Simulation summary

With r2SCAN on r2SCAN+rVV10 geometries, we obtain for a freestanding (110)-oriented cubic Fm-3m HfO2 thin film with a thickness of 8 cation layers (3 H2O adsorbed on each surface per 36 Å² cell) (remark: not checked against measurements; the film left that phase as it relaxed, and what it became depends on the search) a surface excess energy per unit area relative to the parent crystal and gaseous H2O at 0 K, averaged over both sides of -0.871 J/m² and a total energy referenced to the bulk monoclinic (P21/c) crystal and isolated H2O molecules at T = 0 K of -10.9 meV per cation.